Calculated properties

A (10-10)-oriented surface of ZrTaCSn in P-3m1 (11.4 Å film) was studied in vdW-DF-C09, where its E_vac − E_F equals 3.20 eV.
The (110) surface of RuSn4 in Ccce (11.0 Å film) was studied in r2SCAN+rVV10, where its E_vac − E_F equals 4.39 eV.
Within HSE06 hybrid DFT, a (101)-oriented surface of In2Pt in I4/mcm (4.2 Å film) is found to have an E_vac − E_F of 4.33 eV.
A (100)-oriented surface of CuRhScSi2 in I-4m2 (3.8 Å film) was studied in DFT (PBEsol), where its E_vac − E_F equals 4.45 eV.